Simulation summary

Q: What does r²SCAN give for antimony replacing sulfur (SbS) (next to 2 Ba, 3 K and 1 Th) in monoclinic BaK2S4Th (P2/m) (1 of 16 replaced)?
A: The substitution energy is 3.76 eV.

Q: What does GGA-PBEsol give for tetragonal Mg3Rh4W (I4/mmm) (remark: without LO-TO splitting)?
A: The highest zone-center phonon is 352 cm-1.